Computed values

crystal; space group; system; theory; remark; average high-frequency dielectric constant; isotropically averaged refractive index n(λ → ∞)
PdRb2Se2; Immm; cell parameters taken from Cs2PdSe2; DFT-PBEsol; doubtful; 6.356; 2.521